Simulation summary

When TaFeGe [P-62m] is calculated with DFT-HSE06, the density of electronic states g(E) within roughly 0.2 eV on either side of the Fermi level is 0.452 states/eV per atom. We ran HSEsol on TaNbZn6 [P4/mmm] and found that its calculated band gap Eg is 0.00 eV. We ran MACE-MPA-0 (machine-learned potential) on Cd substituting for Zn (site 1 of 6) in AgZn3InS5 [P1] (1 in 12) and found that its substitution energy E_sub is 0.40 eV. When V_Hf^{0} in LaHfRh2 [P4/mmm] (32-atom supercell) is calculated with r2SCAN+D3(BJ)-ATM, the density of electronic states g(E) within roughly 0.4 eV on either side of the Fermi level is 0.695 states/eV per atom. We ran SevenNet-0 (machine-learned potential) on Au_Pb (next to 5 Se and 1 Te) in Pb5Se2Te3 [Fmmm] (sublattice concentration 1/15) and found that its substitution energy E_sub is 1.40 eV. When HfPtNiZn (100) [I-4m2] (7.9 Å thick film) is calculated with DFT-HSE06, the density of electronic states g(E) within roughly 0.2 eV on either side of the Fermi level is 0.520 states/eV per atom. When ZrNb2C3 [Immm] is calculated with DFT-r2SCAN, the cell parameter a is 3.219 Å, the cell parameter along the b axis is 4.553 Å and the unit-cell edge length c is 9.654 Å. We ran DFT-r2SCAN on Sb_Si (site 2 of 3) in Fe11Si5 [Pm-3m] (Sb doping level: 10%) and found that its cell parameter a is 5.586 Å, its average distance from the dopant site to its 8 nearest neighbors is 2.523 Å and its relative change in volume per atom is 2.797 %. We ran DFT-HSE06 on AgAlGeO4 [I-4] and found that its calculated maximum bandgap in the neighbourhood of the Fermi energy is 3.462 eV and its calculated electronic gap between occupied and empty levels is 3.462 eV. When Rb2NiSb2 [Cmcm] is calculated with DFT-HSE06 (remark: doubtful: it includes the strain energy of another functional's geometry), the formation enthalpy is -0.44 eV per atom. When Cd_In in Mg7In2Ga2 [C2/m] (sublattice concentration 1/6) is calculated with DFT-HSE06 (remark: doubtful: it includes the strain energy of another functional's geometry), the substitution energy E_sub is 0.00 eV. When LiSrCrF6 [P312] is calculated with DFT-PBEsol, the calculated maximum bandgap in the neighbourhood of the Fermi energy is 2.344 eV and the calculated electronic gap between occupied and empty levels is 2.344 eV. We ran DFT-PBEsol on a slab cut parallel to the (010) plane of Zr2ZnAl (thickness ≈ 8 Å, indices referred to the ordered cell, Sn substituted for the outermost Al) and found that its average nearest-neighbor distance is 2.693 Å, its vertical distance between the top and bottom atoms is 6.873 Å and its distance from a substituted site to the nearest host atom in the film is 2.673 Å. We ran r2SCAN+rVV10 on RhNi4 (001) [I4/mmm] (8.7 Å thick film) (remark: doubtful: it includes the strain energy of another functional's geometry) and found that its surface energy per unit area is 2.90 J m⁻². We ran PET-OMat-S (machine-learned potential) on La12AsPS10 [C2/m] and found that its transverse elastic wave velocity in the polycrystal is 2.507 km/s and its Debye temperature from elastic wave velocities is 281.6 K. We ran PBEsol+SOC on HoRh2B2C [I4/mmm] (remark: not the ground state) and found that its magnetization M is 0.61 μ_B/atom. When Ca_Mg in chalcopyrite MgSnSb2 (sublattice concentration 1/10) is calculated with DFT-PBEsol, the substitution energy E_sub is -0.40 eV. We ran DFT-HSE06 on CaNiGa2 (110) [Cmcm] (11.2 Å thick film) (remark: doubtful: it includes the strain energy of another functional's geometry) and found that its surface energy per unit area is 1.22 J m⁻². When Ta2NbW5Ge2Si14 [Amm2] (short dopant–dopant distance) is calculated with DFT-r2SCAN, the d_min(Nb–Nb) is 4.591 Å. When a neutral Mg-on-Y antisite in Mg9LaY2 [C2/m] (36-atom cell, from the pure elements) is calculated with DFT-r2SCAN, the formation energy E_f is 0.46 eV. When In8P3As2Sb3 [Cm] is calculated with r2SCANh, the calculated electronic gap between occupied and empty levels is 0.063 eV. When Hf2SnSb3 [P-4m2] is calculated with DFT-r2SCAN, the density of electronic states g(E) within roughly 0.4 eV on either side of the Fermi level is 0.330 states/eV per atom. When V_Mn^{0} in MnGa2O4 [I-4] (35-atom supercell) is calculated with PBEsol+DMFT, the max. long-lived d moment (PM state) is 4.825 μB and the maximum instantaneous local moment of a d shell is 4.842 μB. When Y3Ni2CuAl3 [P-62m] is calculated with vdW-DF3-opt2, the calculated band gap Eg is 0.00 eV. When Ni2AuSn4 (10-11) [R-3m] (3.6 Å thick film) is calculated with SG4 (remark: doubtful), the density of electronic states g(E) within roughly 0.2 eV on either side of the Fermi level is 0.802 states/eV per atom. We ran DFT-HSE06 on Te_Pb^{0} (site 1 of 5) in Pb5CdSe3Te3 [Pmm2] (24-atom supercell, elemental reference states) (remark: doubtful: it includes the strain energy of another functional's geometry) and found that its formation energy E_f is 2.39 eV. When V_O^{0} (site 1 of 4) in Ba2Ti5O9 [P4/mmm] (32-atom supercell, elemental reference states) is calculated with DFT-r2SCAN, the formation energy E_f is 7.06 eV. When a neutral Rb-on-K antisite defect in tetragonal RbKMgH<sub>4</sub> [I4mm] (63-atom supercell, elemental reference states) is calculated with DFT-PBEsol, the formation energy E_f is 0.04 eV. We ran DFT-PBEsol on a slab cut parallel to the (110) plane of HfAgCuIn (about 14 Å thick, with lithium in place of the outermost silver) and found that its E_vac − EF is 3.82 eV. We ran DFT-r2SCAN on Ta2Mo3 [P4/mmm] and found that its cell parameter a is 3.201 Å and its unit-cell edge length c is 16.05 Å. When Sr substituting for Rb in RbF2 [I4/mmm] (1 in 8) is calculated with DFT-PBEsol, the substitution energy E_sub is -5.83 eV. We ran sX-LDA on the (11-20) surface of RbGeSbBr6 [P312] (3.6 Å film) and found that its EA is 4.00 eV.